DFT results

Within r2SCAN, YZrB4 (Immm) is found to have an elastic constant (C44) of 210 GPa, an elastic constant (C55) of 210 GPa and an elastic constant (C66) of 215 GPa.

Within r2SCAN, Ho4NiGa12 (Im-3m) is found to have an elastic constant (C11) of 167 GPa, an elastic constant (C12) of 48.4 GPa and an elastic constant (C44) of 61.5 GPa.

Within r2SCAN, Y2ScNi2 (C2/m) is found to have an elastic constant (C44) of 31.4 GPa, an elastic constant (C55) of 22.1 GPa, an elastic constant (C66) of 34.9 GPa, an elastic constant (C15) of 1.9 GPa, an elastic constant (C25) of 2.6 GPa and an elastic constant (C35) of -5.2 GPa.

LaSc3Se6 (P21/m) was studied in r2SCAN, where its elastic constant (C44) equals 40.1 GPa, its elastic constant (C55) equals 32.2 GPa, its elastic constant (C66) equals 30.1 GPa, its elastic constant (C15) equals 9.8 GPa, its elastic constant (C25) equals 0.8 GPa and its elastic constant (C35) equals -8.3 GPa.

Zr4ZnGaN2 (P-6m2) was studied in r2SCAN, where its elastic constant (C11) equals 270 GPa, its elastic constant (C12) equals 78.2 GPa, its elastic constant (C13) equals 97.4 GPa, its elastic constant (C33) equals 229 GPa and its elastic constant (C44) equals 97.0 GPa.

SrPdAuAs2 (P4/nmm) was studied in r2SCAN, where its elastic constant (C11) equals 127 GPa, its elastic constant (C12) equals 62.9 GPa, its elastic constant (C13) equals 72.0 GPa, its elastic constant (C33) equals 139 GPa, its elastic constant (C44) equals 29.3 GPa and its elastic constant (C66) equals 16.4 GPa.

Within r2SCAN, LaMgRhSi2 (I-4m2) is found to have an elastic constant (C11) of 165 GPa, an elastic constant (C12) of 84.0 GPa, an elastic constant (C13) of 72.6 GPa, an elastic constant (C33) of 190 GPa, an elastic constant (C44) of 78.0 GPa and an elastic constant (C66) of 69.7 GPa.

Within r2SCAN, PdAu2Sb4 (C2/m) is found to have an elastic constant (C46) of 13.0 GPa.

Within r2SCAN, Rb4HfO4 (P-1) is found to have an elastic constant (C11) of 57.3 GPa, an elastic constant (C12) of 21.5 GPa, an elastic constant (C13) of 24.7 GPa, an elastic constant (C22) of 56.5 GPa, an elastic constant (C23) of 28.1 GPa and an elastic constant (C33) of 48.0 GPa.

Within r²SCAN+rVV10, TiTaSe4 (P2/m) is found to have an elastic constant (C44) of 14.8 GPa, an elastic constant (C55) of 14.4 GPa, an elastic constant (C66) of 55.1 GPa, an elastic constant (C15) of -4.7 GPa, an elastic constant (C25) of 5.0 GPa and an elastic constant (C35) of -0.1 GPa.

Mg2Ag4Au3 (C2/m) was studied in r2SCAN, where its elastic constant (C46) equals 5.7 GPa.

Mn5Al2B2 (Cmce) was studied in r2SCAN, where its elastic constant (C44) equals 96.7 GPa, its elastic constant (C55) equals 108 GPa and its elastic constant (C66) equals 76.9 GPa.